Computed values

harmonic transition-state theory on optB88-vdW//rev-vdW-DF2 gives the conversion of adsorbed Co(tmeda)Cl₂ and adsorbed AlCl₂ to adsorbed Co(tmeda)Cl and adsorbed AlCl₃ on the Al/Co termination of CoAl(110) (tmeda: tetramethylethylenediamine) (remark: the same calculation in rev-vdW-DF2 missed its lab check on barriers; a lower minimum lies just before the saddle; only an estimate, as no saddle converged) a log10 of the forward rate constant in s⁻¹ (200 °C, per site at unit coverages) of 13.0, a log10 of the forward rate constant in s⁻¹ (300 °C, per site at unit coverages) of 13.1 and a log10 of the forward rate constant in s⁻¹ (400 °C, per site at unit coverages) of 13.1.
r2SCAN-D4//ωB97X-D3(BJ) gives the splitting of a free BrCN molecule into neutral CN and Br fragments (parent molecule: cyanogen bromide) (remark: not checked against measurements) a bond dissociation energy at 0 K of 3.83 eV.
scalar-relativistic CCSD(T) gives a neutral P atom interacting with a neutral Tl atom in vacuum (energy: CM frame, scattering: classical, potential: repulsive part, state: lowest found) (remark: not checked against measurements) a momentum-transfer cross section (at 100 eV) of 4.23 Å², a momentum-transfer cross section (at 300 eV) of 2.64 Å² and a momentum-transfer cross section (at 1000 eV) of 1.42 Å².
r2SCAN+rVV10 predicts that MeOH adsorbed on Co(0001), with a full layer of H in fcc hollows (non-dissociative adsorption, θ = 1.19 nm⁻²) has a shortest nonbonded distance from adsorbate O to surface Co of 3.13 Å, a largest change in C-O bond length on adsorption of 0.002 Å, a largest change in O-H bond length on adsorption of 0.002 Å and a largest change in C-H bond length on adsorption of 0.001 Å.
r2SCAN+rVV10 predicts that a free-standing (-101) film of 8 cation layers cut from monoclinic (P21/c) ZrO2 (with 2 H2O taken up on each face per 35 Å² cell) (remark: not checked against measurements) has a change from the bulk in the spacing between cation layers 1 and 2 (counted from the surface, mean of both faces) of -4.1 %, a change from the bulk in the spacing between cation layers 2 and 3 (counted from the surface, mean of both faces) of 1.9 %, a change from the bulk in the spacing between cation layers 3 and 4 (counted from the surface, mean of both faces) of 0.2 % and a change from the bulk in the spacing between cation layers 4 and 5 (counted from the surface, mean of both faces) of 0.0 %.
PBEsol predicts that Ga,Sc-codoped polar orthorhombic (Pca2_1) Hf₀.₅Zr₀.₅O₂ with Ga on 3.12% and Sc on 3.12% of the cation sites and compensating vacancies on 1.56% of the O sites (fully relaxed at zero stress, one Hf₁₅Zr₁₅GaScO₆₃ special quasirandom structure, uniform switching path that exchanges the polar and spacer layers) (remark: not checked against measurements; another path to the same state is lower) has a switching barrier of 99.1 meV per formula unit.
rev-vdW-DF2 gives the reaction Ni(tmeda)Cl2* + AlH3* → Ni(tmeda)Cl* + AlH3Cl* on Al/Ni-terminated NiAl(110) (tmeda: tetramethylethylenediamine) (remark: this method missed its lab check; the saddle has no imaginary mode on a rigid slab; further bonds break past the saddle) an activation barrier from the separately adsorbed reactants of 0.03 eV.
HSE06 ΔSCF on r2SCAN+rVV10 geometries gives a C atom (bonded to 3 H and C; C-C 1.52 Å; one of 2 alike) of gaseous N,N'-diisopropylacetamidine (HiPr-amd) (isolated gas-phase molecule) a core-level C 1s binding energy (from the vacuum level, calibrated to one measured line) of 289.89 eV and a core-level C 1s binding-energy shift (relative to C bonded to 4 H in gaseous CH4) of -0.95 eV.